Hg1 Na2 Se4 Si1 (space group I-42m) / PBEsol / Debye temperature from elastic wave velocities 176.9 K
Hg1 Mg1 Te4 Zn2 (space group Cm) / PBEsol / Debye temperature from elastic wave velocities 180.0 K